First-principles data

AlSb (space group F-43m) doped with 5.4×10²⁰ cm⁻³ Te occupying 3.12% of the Sb sublattice, non-SOC calculation, ordered array of charge-neutral dopants, undoped r2SCAN+rVV10 cell parameters
functional: DFT (r2SCAN)
remark: not checked against measurements; the sampled k-points may miss some valleys
Fermi level above the conduction band edge: 0.181 eV

Br:CdSe in the wurtzite (P6₃mc) structure at [Br] = 2.4×10²⁰ cm⁻³, i.e. 1.39% of the Se sites, non-SOC calculation, ordered array of charge-neutral dopants, undoped r2SCAN+rVV10 cell parameters
functional: LAK on r2SCAN geometries
remark: not checked against measurements
Fermi level above the conduction band edge (undoped host with as many electrons in rigid bands): 0.740 eV
density of states at the Fermi level (undoped host with as many electrons in rigid bands): 6.9e+20 per eV per cm³

R3m-structured InGaZnO4 with 4.9×10²⁰ Si atoms per cubic centimeter in place of 4% of its Ga atoms, host crystal with unmixed Ga and Zn layers at its undoped r2SCAN lattice constants, regularly spaced neutral dopants, without spin-orbit effects
functional: DFT (r2SCAN)
remark: not checked against measurements
Fermi level above the conduction band edge (undoped host with as many electrons in rigid bands): 0.788 eV
density of states at the Fermi level (undoped host with as many electrons in rigid bands): 1.1e+21 per eV per cm³

Zn2SnO4 (P4122) doped to 1.5×10²¹ cm⁻³ with W on the Sn sublattice (12.5% of sites), regularly spaced neutral dopants, constrained to the pristine r2SCAN cell, no SO coupling
functional: LAK on r2SCAN geometries
remark: not checked against measurements; dopant states pin the Fermi level, so the carrier count is an estimate
Fermi level above the conduction band edge (undoped host with as many electrons in rigid bands): 0.328 eV
density of states at the Fermi level (undoped host with as many electrons in rigid bands): 6.2e+20 per eV per cm³

rutile GeO2 (P42/mnm) with H on 1.04% of the O sites (7.5×10²⁰ cm⁻³), periodic array of neutral dopants, at the undoped r2SCAN lattice, no spin-orbit coupling
functional: TASK on r2SCAN geometries
remark: not checked against measurements
Fermi level above the conduction band edge (undoped host with as many electrons in rigid bands): 0.834 eV
density of states at the Fermi level (undoped host with as many electrons in rigid bands): 1.6e+21 per eV per cm³

heavily hafnium-doped GaN (P63mc, 6.25% of the gallium replaced, 2.7×10²¹ dopant atoms/cm³), regularly spaced neutral dopants, constrained to the pristine r2SCAN cell, no SO coupling
functional: TASK on r2SCAN geometries
remark: not checked against measurements; the Fermi level is uncertain
Fermi level above the conduction band edge: 1.824 eV

Si3Ge (P-4m2) with Te on 1.04% of the Si sites (3.8×10²⁰ cm⁻³), ordered alloy, periodic array of neutral dopants, site beside 2 Si and 2 Ge, at the undoped r2SCAN lattice, site symmetry mm2, no spin-orbit coupling
functional: TASK on r2SCAN geometries
remark: not checked against measurements; another form is close in energy, and other methods may prefer it
Fermi level above the conduction band edge (undoped host with as many electrons in rigid bands): 0.456 eV
density of states at the Fermi level (undoped host with as many electrons in rigid bands): 4e+21 per eV per cm³

niobium-doped cubic SrTiO3 (space group Pm-3m), 3.7% Ti-site substitution, 6.2×10²⁰ cm⁻³, regularly spaced neutral dopants, constrained to the pristine r2SCAN cell, no SO coupling
functional: LAK on r2SCAN geometries
remark: not checked against measurements; forms that distort the whole host were lower
Fermi level above the conduction band edge (undoped host with as many electrons in jellium): 0.109 eV

Te-doped BP (F-43m, 6.25% of P sites substituted, 2.7×10²¹ cm⁻³), regularly spaced neutral dopants, constrained to the pristine r2SCAN cell, no SO coupling
functional: HSE06 on r2SCAN geometries
remark: not checked against measurements
Fermi level above the conduction band edge (undoped host with as many electrons in rigid bands): 0.476 eV
density of states at the Fermi level (undoped host with as many electrons in rigid bands): 9.5e+21 per eV per cm³

MgZnO2 (Pmc21) with H on 3.12% of the O sites (1.3×10²¹ cm⁻³), ordered alloy, periodic array of neutral dopants, site beside 2 Mg and 2 Zn, at the undoped r2SCAN lattice, site symmetry m, no spin-orbit coupling
functional: HSE06 on r2SCAN geometries
remark: not checked against measurements; another form is close in energy, and other methods may prefer it
Fermi level above the conduction band edge (undoped host with as many electrons in jellium): 1.144 eV

γ-InSe:Br (R3m) with 2% of Se replaced by Br (3.4 × 10^20 cm^-3), bulk layered crystal, ordered array of neutral dopants, site bonded to 3 In in the upper half of its layer (along z), undoped r2SCAN+rVV10 lattice, site symmetry 3m, no SOC
functional: TASK on r2SCAN+rVV10 geometries
remark: not checked against measurements; another form is close in energy, and other methods may prefer it; the sampled k-points may miss some valleys
Fermi level above the conduction band edge (undoped host with as many electrons in jellium): 0.628 eV

Pmc2₁ MgZnO2 with an Mo-for-Zn substitution level of 3.12% (6.6×10²⁰ cm⁻³), ordered alloy, periodic array of neutral dopants, at the undoped r2SCAN lattice, site symmetry 1, no spin-orbit coupling
functional: DFT (r2SCAN)
remark: not checked against measurements; another form is close in energy, and other methods may prefer it
Fermi level above the conduction band edge: 0.802 eV

InGaZnO4 (space group R3m) doped with 1.4×10²¹ cm⁻³ P on 11.1% of the Zn sites, layered Ga/Zn ordering, periodically repeated neutral impurities of Cs symmetry, r2SCAN lattice of the pure host crystal, spin-orbit coupling not included
functional: HSE06 on r2SCAN geometries
remark: not checked against measurements; the host is distorted throughout the cell; another form is close in energy, and other methods may prefer it
Fermi level above the conduction band edge (undoped host with as many electrons in rigid bands): 1.329 eV
density of states at the Fermi level (undoped host with as many electrons in rigid bands): 2e+21 per eV per cm³

CdTe (space group F-43m) doped with 2.3×10²⁰ cm⁻³ Br occupying 1.56% of the Te sublattice, non-SOC calculation, ordered array of charge-neutral dopants, undoped r2SCAN+rVV10 cell parameters
functional: LAK on r2SCAN geometries
remark: not checked against measurements
Fermi level above the conduction band edge (undoped host with as many electrons in jellium): 0.747 eV

γ-InSe:Si (R3m) with 3.12% of In replaced by Si (5.3 × 10^20 cm^-3), bulk, neutral dopants in a periodic supercell, site with 3 Se and 1 In neighbors above the layer midplane (along z), pristine r2SCAN+rVV10 lattice constants, 3m site symmetry, SOC neglected
functional: TASK on r2SCAN+rVV10 geometries
remark: not checked against measurements; another form is close in energy, and other methods may prefer it; the sampled k-points may miss some valleys
Fermi level above the conduction band edge (undoped host with as many electrons in jellium): 0.687 eV

Zn2SnO4 (P4122) with substitutional Sb_Sn on 6.25% of Sn sites, 7.7×10²⁰ /cm³, regularly spaced neutral dopants, constrained to the pristine r2SCAN cell, no SO coupling
functional: LAK on r2SCAN geometries
remark: not checked against measurements
Fermi level above the conduction band edge (undoped host with as many electrons in jellium): 0.947 eV